Simulation summary

crystal  space group  method  volume per atom [Å³ per atom]
HfCl2IBr  #7  HSE06+D3  35